DFT results

With DFT-r2SCAN, we obtain for Cr$_{2}$TiTe$_{4}$ (C2/m, No. 12) a crystal density of 6.18 g/cm³, an energy above the convex hull of competing phases of -8 meV per atom, a cohesive energy (E$_{coh}$) of 3.57 eV/atom and a N(E$_{F}$) of 0.17 per eV per atom.